Formula & System & Functional & Remark & Solute binding energy relative to a substitutional site in bulk Cu, negative if bound [eV] \\
\hline
Cu (fcc) sigma-9 (114)[1-10] symmetric tilt boundary containing In & Cu substitutional site, 3.2 Å off the boundary plane, 1 solute/1.08 nm² & r2SCAN meta-GGA & this method missed its lab check & 0.01 \\